GGA-PBEsol gives CoAgSi2As2 (R3m) a mean atomic volume of 16 Å3/atom. GGA-PBE predicts that AuBiOSe (R3m) has a mean atomic volume of 20 Å3/atom. GGA-PBEsol gives a sheet of WMoS4 a VBM depth below vacuum of 5.9 eV. PET-OMAD-S (machine-learned potential) predicts that In2Ga5AlP8 (P3m1) has a formation energy from the elements of -0.3 eV per atom.